r²SCAN+rVV10 predicts that MoS3 in P21/m (no spin) has a mass density of 4.07 g cm⁻³, an atomization energy per atom of 4.24 eV/atom and a DOS at E_F of 0.618 per eV per atom.